Calculated properties

Task: estimate the r²SCAN result for Ir4Ge3 (C2/m, #12).
Answer: net spin moment 0.00 μ_B/atom

Task: estimate the r²SCAN+rVV10 result for Na2AlIO6 (Fm-3m, #225).
Answer: density ρ 4.72 g cm⁻³ and E_coh per atom 4.08 eV/atom

Task: estimate the r²SCAN+DMFT at 600 K with a fixed double counting, paramagnetic result for FePd2Ge3 (Pnma, #62) (double counting: fixed, bands: r2scan, kelvin: 600).
Answer: band gap of the paramagnetic state from DMFT 0.0 eV, mass renormalisation factor within DMFT 1.33, DMFT Sommerfeld coefficient per mole of formula units 8.1 mJ/(mol K²), max. long-lived local moment mz (DMFT, PM phase) 0.35 μB and largest equal-time local moment ⟨m_z²⟩^(1/2) from dynamical mean-field theory (DMFT) 1.72 μB

Q: What does r²SCAN give for Y2Cr3Sn5 (P4/mmm, #123) (remark: the magnetic order is undecided)?
A: The net spin moment is 0.49 μ_B/atom.

Q: What does AMSET (on r²SCAN's bands) give for Ag2MgSnSe4 (I-42m, #121)?
A: The electron drift mobility in the PV cell is 675.7 cm² V⁻¹ s⁻¹ and the hole mobility μp in the solar cell is 39.2 cm² V⁻¹ s⁻¹.

Task: estimate the PBEsol+DMFT at 600 K with a fixed double counting, paramagnetic result for Ti2Co3RhSn2 (Pn-3m, #224) (double counting: fixed, bands: pbesol, kelvin: 600).
Answer: band gap of the paramagnetic state from DMFT 0.0 eV, mass renormalisation factor within DMFT 2.17, DMFT Sommerfeld coefficient per mole of formula units 54.9 mJ/(mol K²), max. long-lived local moment mz (DMFT, PM phase) 0.67 μB and largest equal-time local moment ⟨m_z²⟩^(1/2) from dynamical mean-field theory (DMFT) 1.58 μB

Q: What does r²SCAN+rVV10 give for MnWSiS6 (P2_1/c, #14)?
A: The volume per atom is 21.1 Å^3/atom.

Q: What does r²SCAN give for SrCuZnF7 (C2/c, #15)?
A: The density ρ is 4.79 g cm⁻³, the energy above the convex hull of competing phases is 23 meV per atom and the E_coh per atom is 4.02 eV/atom.

Task: estimate the derived from r²SCAN and from the RPA on the volume (on r²SCAN's orbitals) result for Cs2SnI4Cl2 (C2/m).
Answer: decrease in size with the random phase approximation 6.1 %

Q: What does r²SCAN give for Sc4ZrN2 (P3m1)?
A: The ΔEf is -1.24 eV/atom.

Task: estimate the the RPA on the volume (on r²SCAN's orbitals) result for ordered Hf0.5Zr1.5Re3Zn (P3m1, #156).
Answer: V0 (RPA) 16.80 Å^3/atom

Q: What does r²SCAN give for La2MoN3 (C2/m, #12)?
A: The net spin moment is 0.00 μ_B/atom.